DFT results

Calculations on Au on Si's site next to interstitial F in diamond cubic Si in Fd-3m (charge 0, spin 1, about Cs symmetry, nucleus: Si with 4 Si at 2.36 Å, 3.71 Å from the atom with the most spin, mean of 4 alike) with HSE (remark: the ground state is unsure) yield a net spin on the atom (in its Voronoi cell) of 0.023 electrons, a net s spin on the atom (in its PAW sphere) of 0.002 electrons, a net p spin on the atom (in its PAW sphere) of 0.008 electrons and a net d spin on the atom (in its PAW sphere) of 0.001 electrons.
With r²SCAN on HSE06 geometries, we obtain for boron incorporated on the silicon sublattice in 4H-silicon carbide (4H polytype, charge 0, spin 1/2, on the hexagonal site of Si, about Cs symmetry, nucleus: C with 4 Si at 1.88 to 1.89 Å, 2.96 Å from the atom with the most spin) a net spin on the atom (in its Voronoi cell) of 0.042 electrons.